At the GAM level, Zr4TiZn (space group #123) shows a density of states within about 0.2 eV of the Fermi energy of 1.350 states/eV per atom.